crystal & case & theory & remark & result \\
\hline
monoclinic ZrO$_2$($\bar{1}$11) hydroxylated to 4.5 bridged OH groups/nm² & C atom (bonded to 3 H and O) of intact adsorbed SiMe3(OMe), at a coverage of 0.75/nm² & PBEsol ΔSCF on r2SCAN+rVV10 geometries & its lab check passed, but had no case like this; a bond of the surface opens & core-level C 1s binding energy (from the vacuum level of the adsorbate-free surface, calibrated to one measured line) 291.07 eV \\
an O vacancy near the interface of HfSiO4 on Si(001) & 0.9 Å into the amorphous HfSiO4 from interface 1, the upper (001) face of Si against HfSiO4, total charge +1, reaction: among the atoms of Si-H-Si, a step that breaks Si-H and forms Si-Si, O-Hf and O-H & r2SCAN + harmonic transition-state theory & one path at one site in one model; a more direct path may be much lower; only H's modes are counted; no tunnelling; not checked against measurements & kinetic isotope effect on the forward rate, hydrogen over deuterium (at 125 °C) 1.8; kinetic isotope effect on the forward rate, hydrogen over deuterium (at 400 °C) 1.6; kinetic isotope effect on the reverse rate, hydrogen over deuterium (at 125 °C) 4.3; kinetic isotope effect on the reverse rate, hydrogen over deuterium (at 400 °C) 2.6 \\